Computed values

Compound  Case  Method  Remark  Ru 3d5/2 core-level binding energy (CLBE, Fermi-level reference, aligned to one measured peak) [eV]  Ru 3d5/2 core-level shift with respect to the substrate line [eV]
Ru(0001) with a quarter monolayer of atomic oxygen adsorbed at hcp hollows in a (2×2) arrangement  surface Ru atom (bonded to 9 Ru, and to O and C of the adsorbate; 1.2 Å below the adsorbate-free surface's top heavy atom; one of 2 alike) beside the adsorbed product of the step Ru(dmbd)(CO)3 → C9H9O3Ru* + H* (Ru(dmbd)(CO)3 dissociates at a C-H bond of one of the diene's methyls; dmbd = 2,3-dimethylbutadiene), coverage 0.99 per nm²  RPBE ΔSCF on r2SCAN+rVV10 geometries  its lab check passed, but had no case like this; the product may have lower forms  279.86  -0.13